We ran DFT (PBEsol) on Ga₃In₄N₃As₄ (No. 160) (remark: without LO-TO splitting) and found that its highest Γ-point phonon frequency is 590 cm⁻¹. We ran r2SCAN+D3(BJ) on CdK₂GeO₄ (No. 82) (remark: doubtful) and found that its orientationally averaged effective hole mass (harmonic average) is 4.815 m_0.